TaCl5 adsorbed on Si0.5Ge0.5(100) with OH on the Si and H on the Ge of each dimer, on alternate sides of the row (intact molecule, surface coverage 0.82 nm^-2) was studied in r2SCAN+rVV10 (remark: one random arrangement of the alloy), where its slab deformation energy equals 0.23 eV, its adsorbate contribution to the deformation energy equals 0.43 eV, its interaction energy between the distorted adsorbate and distorted surface equals -2.03 eV, its nonlocal dispersion contribution to the adsorption energy equals -0.47 eV, its zero-point vibrational energy difference upon adsorption equals 0.02 eV and its top harmonic vibrational wavenumber of the adsorbate equals 399 cm^-1.
HF adsorbate on a hydroxylated TiO2(001) anatase surface with a terminal OH coverage of 4.7 per nm² (intact molecule, surface coverage 0.78 nm^-2) was studied in r2SCAN+rVV10 (remark: the real surface's reconstruction is left out; at best metastable, as a reacted form is lower in r2SCAN+rVV10), where its slab deformation energy equals 0.14 eV, its adsorbate contribution to the deformation energy equals 0.09 eV, its interaction energy between the distorted adsorbate and distorted surface equals -0.92 eV, its nonlocal dispersion contribution to the adsorption energy equals -0.05 eV, its zero-point vibrational energy difference upon adsorption equals 0.08 eV and its top harmonic vibrational wavenumber of the adsorbate equals 2880 cm^-1.
HCl adsorbed on fluorinated β-Ga2O3(010), with 2.9 terminal F and 8.7 bridging F per nm² (coverage 0.73 per nm², intact) was studied in r2SCAN+rVV10 (remark: partly dissociated, with a bond stretched by over 18%; the surface is metastable, as it has a lower form), where its slab deformation energy equals 0.72 eV, its adsorbate contribution to the deformation energy equals 0.63 eV, its interaction energy between the distorted adsorbate and distorted surface equals -2.40 eV, its nonlocal dispersion contribution to the adsorption energy equals -0.15 eV, its zero-point vibrational energy difference upon adsorption equals 0.05 eV and its top harmonic vibrational wavenumber of the adsorbate equals 1202 cm^-1.
Within r2SCAN+rVV10, aniline adsorbed on Si(100)-(2×1), with one H on each dimer atom (coverage 0.85 per nm², intact) is found to have a slab deformation energy of 0.01 eV, an adsorbate contribution to the deformation energy of 0.01 eV, an interaction energy between the distorted adsorbate and distorted surface of -0.40 eV and a nonlocal dispersion contribution to the adsorption energy of -0.25 eV.
O2 adsorbed on the fluorinated m-ZrO2(-111) surface with a surface F density of 18.0 nm⁻² (intact molecule, surface coverage 0.75 nm^-2) was studied in r2SCAN+rVV10 (remark: the surface is metastable, as it has a lower form), where its slab deformation energy equals 0.01 eV, its adsorbate contribution to the deformation energy equals 0.00 eV, its interaction energy between the distorted adsorbate and distorted surface equals -0.20 eV, its nonlocal dispersion contribution to the adsorption energy equals -0.13 eV, its zero-point vibrational energy difference upon adsorption equals 0.02 eV and its top harmonic vibrational wavenumber of the adsorbate equals 1619 cm^-1.
Within r2SCAN+rVV10, dimethylaluminium chloride adsorbed on Ge(100)-(2×1) terminated by one H on each dimer atom (intact molecule, surface coverage 0.78 nm^-2) is found to have a slab deformation energy of 0.07 eV, an adsorbate contribution to the deformation energy of 0.11 eV, an interaction energy between the distorted adsorbate and distorted surface of -0.86 eV and a nonlocal dispersion contribution to the adsorption energy of -0.32 eV.
Within r2SCAN+rVV10, F adatom on clean IrO2(110) (at an adsorbate coverage of 0.83 per square nanometre) (remark: the thin slab distorts) is found to have a slab deformation energy of 0.14 eV, an interaction energy between the distorted adsorbate and distorted surface of -4.42 eV, a nonlocal dispersion contribution to the adsorption energy of -0.09 eV, a zero-point vibrational energy difference upon adsorption of 0.06 eV and a top harmonic vibrational wavenumber of the adsorbate of 592 cm^-1.
graphene-adsorbed NF3 (free-standing sheet, no substrate) (intact molecule, surface coverage 0.77 nm^-2) was studied in r2SCAN+rVV10, where its slab deformation energy equals 0.00 eV, its adsorbate contribution to the deformation energy equals 0.00 eV, its interaction energy between the distorted adsorbate and distorted surface equals -0.21 eV, its nonlocal dispersion contribution to the adsorption energy equals -0.14 eV, its zero-point vibrational energy difference upon adsorption equals 0.01 eV and its top harmonic vibrational wavenumber of the adsorbate equals 1041 cm^-1.
HF on non-crystalline SiO2 with 2.1 O–SiMe3 and 2.1 OH per nm² (intact molecule, surface coverage 0.69 nm^-2) was studied in r2SCAN+rVV10 (remark: distant slab atoms move, so it may depend on the cell's size; one small patch, and a learned potential made the glass; the surface is metastable, as it has a lower form), where its slab deformation energy equals 0.19 eV, its adsorbate contribution to the deformation energy equals 0.05 eV, its interaction energy between the distorted adsorbate and distorted surface equals -0.82 eV, its nonlocal dispersion contribution to the adsorption energy equals -0.06 eV, its zero-point vibrational energy difference upon adsorption equals 0.08 eV and its top harmonic vibrational wavenumber of the adsorbate equals 3214 cm^-1.
Within r2SCAN+rVV10, adsorbed SnCl4 on β-Si3N4(0001) with surface densities of 6.0 nm⁻² NH2 and 6.0 nm⁻² NH (intact molecule, surface coverage 0.67 nm^-2) is found to have a slab deformation energy of 0.78 eV, an adsorbate contribution to the deformation energy of 1.60 eV, an interaction energy between the distorted adsorbate and distorted surface of -3.55 eV, a nonlocal dispersion contribution to the adsorption energy of -0.43 eV, a zero-point vibrational energy difference upon adsorption of 0.02 eV and a top harmonic vibrational wavenumber of the adsorbate of 364 cm^-1.
SiH2Cl2 adsorbed on amorphous Al2O3 with 7.2 F per nm² (coverage 0.90 per nm², intact) was studied in r2SCAN+rVV10 (remark: one small patch, and a learned potential made the glass; the surface is metastable, as it has a lower form), where its slab deformation energy equals 0.20 eV, its adsorbate contribution to the deformation energy equals 0.12 eV, its interaction energy between the distorted adsorbate and distorted surface equals -1.05 eV, its nonlocal dispersion contribution to the adsorption energy equals -0.23 eV, its zero-point vibrational energy difference upon adsorption equals 0.03 eV and its top harmonic vibrational wavenumber of the adsorbate equals 2357 cm^-1.
Within r2SCAN+rVV10, XeF2 adsorbed on OH-terminated 4H-SiC(0001), with one OH on each top Si atom (intact molecule, surface coverage 1.02 nm^-2) (remark: an idealized termination) is found to have a slab deformation energy of 0.09 eV, an adsorbate contribution to the deformation energy of 0.00 eV, an interaction energy between the distorted adsorbate and distorted surface of -0.43 eV, a nonlocal dispersion contribution to the adsorption energy of -0.19 eV, a zero-point vibrational energy difference upon adsorption of 0.01 eV and a top harmonic vibrational wavenumber of the adsorbate of 535 cm^-1.